Simulation summary

* RaAgAmS₃ (#12): r2SCAN+rVV10 formation energy -1.66 eV/atom
* HgMo₆S₈ Chevrel phase: r²SCAN formation energy -0.74 eV/atom
* BaZn3Ga4 (P4/mmm): r²SCAN formation energy -0.25 eV/atom
* YFeC (#131): r²SCAN formation energy -0.28 eV/atom